Computed values

| Crystal | System | Theory | Remark | (+1/0) charge transition level above the Si VBM [eV] |
|---|---|---|---|---|
| N vacancy with added H and F near the interface of Si3N4 on Si(001) | 0.1 Å into the Si from interface 1 | TASK | one site in one model; the same calculation in HSE06 missed its lab check | 0.37 |